Compound	Symmetry	System	Theory	Remark	ΔEf [eV per atom]
Ti4Ir3	R-3	-	r2SCAN meta-GGA	-	-0.85
BaLaFeSnO6	Pc	-	vdW-DF-cx	not the ground state; doubtful: it includes the strain energy of another functional's geometry	-2.56
Cs4RbCuO2Se	P4/mmm	-	SevenNet-l3i5 (machine-learned potential)	-	-1.04
Sc4PtAg2Ga	R-3m	-	TM	doubtful: it includes the strain energy of another functional's geometry	-0.59
Sn6SSeTe4	P-3m1	-	vdW-DF2	-	-0.37
Hg4MgSe2Te3	R3m	-	DFT (PBEsol)	-	-0.33
La2TiN2Te2	I4/mmm	-	PET-OMAD-S (machine-learned potential)	-	-1.48
In2Al3PAs4	Imm2	-	LAK	doubtful: it includes the strain energy of another functional's geometry	-0.52
Co6NiTi2Si2	P3m1	-	r2SCAN meta-GGA	-	-0.19
Zr2Ni2GeSb	I-42d	-	r2SCAN meta-GGA	-	-0.78
MgAlInSiO6	R3	-	DFT (PBEsol)	-	-2.60
Zr2GeC MAX phase	P6_3/mmc	-	DFT-LDA	doubtful: it includes the strain energy of another functional's geometry	-0.91
Pt2AgCu3Al2	R3m	-	SevenNet-l3i5 (machine-learned potential)	-	-0.41
SrMnNiGe2	F222	F222-ordered	SOGGA	doubtful: it includes the strain energy of another functional's geometry	-0.37
CrMnAs2	Pmn2_1	-	r2SCAN meta-GGA	doubtful: it includes the strain energy of another functional's geometry	-0.21
HfZr3P4	P3m1	-	r2SCAN meta-GGA	-	-1.53
Ni3Ir2PtCu9	Cm	-	DFT (PBEsol)	-	0.04
W2CoAg	Pmm2	-	optB88-vdW	doubtful: it includes the strain energy of another functional's geometry	0.48
CsGeO6Br	P312	-	HSE06 hybrid DFT	-	-0.61
Pt3Pd4	R3	-	PET-OMat-S (machine-learned potential)	-	-0.04
In2Ga2AsSb3	R-3m	-	HSE06 hybrid DFT	-	0.00
Y3As2Bi	P-3m1	-	r2SCAN meta-GGA	-	-1.59
KScIn2Br6	R3	-	r2SCAN meta-GGA	-	-1.59
Au4In2Sn	R-3m	-	DFT (PBEsol)	-	-0.10